DFT results

crystal & symmetry & system & method & result \\
\hline
ZnCdSSe & Pmn2₁ & - & DFT-r2SCAN & formation energy -0.8 eV per atom \\
Ca₂Cs₂H₂Cl₃F & Fmmm & - & DFT-HSE06 & volume 26 Å3/atom \\
Ca₈Sr₄Ba & C2/m & (100) slab, 18.9 Å thin film & MACE-MPA-0 (machine-learned potential) & γ_surf 0.4 J m⁻² \\
IrMgSrGe₂ & I4̄m2 & Pb_Ge center, 1/10 substitution & r2SCAN+SOC & density of states N(E) averaged over approximately EF ± 0.4 eV 0.523 states/eV per atom \\